Computed values

Compound & Symmetry & Case & Theory & Remark & Result \\
\hline
WSnCdO$_6$(100) surface & P4$_2$nm & 7.3 Å thick layer & r²SCAN+rVV10 & - & ionization potential 7.69 eV \\
Mo$_3$WS$_2$Te$_6$ & Cm & neutral Mo-on-Te antisite (MoTe) (site 2 of 6), 24-atom cell, μ$_i$ = μ$_i$(pure element) & r²SCAN+rVV10 & doubtful & E$_f$ 4.30 eV \\
Mg3ZnIn & C2/m & - & PBEsol+D3(BJ) & doubtful: it includes the strain energy of another functional's geometry & ΔH$_f$ -0.07 eV atom⁻¹ \\
ZnPt$_2$Sc & I$\bar{4}$m2 & - & r²SCAN+rVV10 & doubtful: it includes the strain energy of another functional's geometry & ΔH$_f$ -0.99 eV atom⁻¹ \\
ZnBaOS & P3m1 & O-site N (NO), site fraction 1/9 & HSE03 & - & total magnetization of the cell 1 Bohr magnetons; largest on-site spin moment 0.562 Bohr magnetons \\
R-phase FeBiO$_3$ & - & Bi-site Hf (HfBi), site fraction 1/6 & rMS-RPBEl & - & computed largest gap near E$_F$ 1.255 eV; computed E$_{LUMO}$ − E$_{HOMO}$ 0.000 eV \\
Sn$_2$Al$_3$RuSc$_3$ & P$\bar{6}$2m & - & vdW-DF-cx & - & D(E) averaged from about 0.2 eV below to about 0.2 eV above E$_F$ 0.334 states/eV per atom \\
RbAu2PSe4 & I222 & (010) surface, 4.0 Å film & DFT (PBEsol) & - & ionization potential 5.23 eV \\